When DyTi2In3Ga in Fmm2 is calculated with DFT-PBEsol, the mean distance from In to its 9 nearest neighbours is 2.947 Å.